Hf3CN2 (P-3m1) was studied in rSCAN, where its D(E) averaged from about 0.4 eV below to about 0.4 eV above EF equals 0.234 states/eV per atom. Within GGA-PBEsol, TbYZr2Ru4Cu4 (P3m1) is found to have a D(E) averaged from about 0.4 eV below to about 0.4 eV above EF of 1.279 states/eV per atom, a near-EF spin polarization of -31.45 % and a highest spin moment of any atom of 5.968 Bohr magnetons. Within RPBE, Co2Nb (R-3m) ((111) biaxial strain, ε∥ = +0.5%) is found to have a D(E) averaged from about 0.4 eV below to about 0.4 eV above EF of 1.521 states/eV per atom. Within GFN1-xTB (tight binding), a neutral C interstitial in TaSi3C4 (P3m1) (supercell of 32 atoms) is found to have a D(E) averaged from about 0.4 eV below to about 0.4 eV above EF of 0.276 states/eV per atom. Within optB88-vdW, Si4Ge3C (P-43m) is found to have a D(E) averaged from about 0.4 eV below to about 0.4 eV above EF of 0.069 states/eV per atom and a formation energy referenced to the F-43m phases of SiGe and SiC of 278.0 meV atom⁻¹. Within r²SCAN, SnHfS4 (P-421m) is found to have a D(E) averaged from about 0.4 eV below to about 0.4 eV above EF of 0.117 states/eV per atom. Within vdW-DF-C09, a N dopant on a S site (site 2 of 3) in Ti5S8 (C2/m) (site fraction 1/16) is found to have a D(E) averaged from about 0.4 eV below to about 0.4 eV above EF of 0.500 states/eV per atom. A neutral vacancy on the Li sublattice in Co2LiO4 (P2/m) (supercell of 28 atoms) was studied in GGA-PBE (remark: doubtful), where its D(E) averaged from about 0.4 eV below to about 0.4 eV above EF equals 0.577 states/eV per atom and its near-EF spin polarization equals -66.88 %. Within GGA-PBEsol, ordered Sn1.5Ge0.5C (P3m1) is found to have a D(E) averaged from about 0.4 eV below to about 0.4 eV above EF of 0.233 states/eV per atom. Within optB88-vdW, ordered Ga0.5Al0.5 (R-3m) (remark: doubtful) is found to have a D(E) averaged from about 0.4 eV below to about 0.4 eV above EF of 0.372 states/eV per atom. Within GGA-PBE, InBSbAs (P3m1) is found to have a D(E) averaged from about 0.4 eV below to about 0.4 eV above EF of 0.092 states/eV per atom. Cd4Mg3 (C2/m) was studied in r²SCAN, where its D(E) averaged from about 0.4 eV below to about 0.4 eV above EF equals 0.339 states/eV per atom.